[HSE03] Co3Ni2 in P4/mmm, No. 123, biaxially strained by +1.5% in the (110) plane: density of states within about 0.2 eV of the Fermi level = 0.462 states/eV per atom, spin polarisation near the Fermi level = -53.78 %, largest spin moment on one atom = 2.128 μB